Calculated properties

Hf$_3$InB (hafnium indium boride) (Pm$\bar{3}$m) by PET-MAD-S 1.6 (machine-learned potential) -> E$_f$ -0.41 eV atom⁻¹
2-manganese tetraphosphide (P$\bar{1}$), +1% biaxial strain in the (010) plane by PBEsol -> elastic strain energy 3.575 meV/atom, half-trace of the in-plane stress tensor (compression negative) 3.954 GPa
Cu2 Ge1 Hg1 S1 Se1 Te2 (Cm) by HSE06 -> mean atomic volume 25.3 A^3/atom
intermetallic VRuAgAu (Pmmm) by PET-OMat-S (machine-learned potential) (remark: without LO-TO splitting) -> top zone-centre optical mode 215 cm^-1